Calculated properties

Crystal	Space group	System	Functional	Remark	Result
MoSn$_2$S$_2$Se$_4$	P3m1	under 6 GPa	OFR2	-	optical reflectance for 589 nm light 34.69 %; refractive index at 589 nm 3.684; k at 589 nm 0.790; refractive index at 193 nm 1.670; k at 193 nm 2.493
RbBrI$_6$	R$\bar{3}$m	-	PBEsol	doubtful	optical reflectance for 589 nm light 42.70 %; refractive index at 589 nm 3.765; k at 589 nm 1.892